crystal & space group & system & functional & calculated E$_{gap}$ [eV] & observed \\
\hline
4H-cadmium bromide & - & - & HSE12s & 4.22 & CdBr2 (R-3m): band gap 4.47 eV \\
caesium sulfide (001) & Pnma, orthorhombic & slab thickness = 15.4 Å & PBEsol & 1.77 & - \\